First-principles data

bare NiSi(010), in the setting Pnma, whose b is the shortest axis, surface Ni atom (bonded to 4 Si, and to Cl and Hf of the adsorbate; 0.3 Å above the adsorbate-free surface's top heavy atom) beside intact adsorbed HfCl4, coverage 0.89 per nm²; PBEsol ΔSCF on r2SCAN+rVV10 geometries (remark: its lab check passed, but had no case like this; the thin slab distorts; the surface is metastable, as it has a lower form); core-level Ni 2p3/2 binding-energy shift (relative to the substrate's own line): -0.70 eV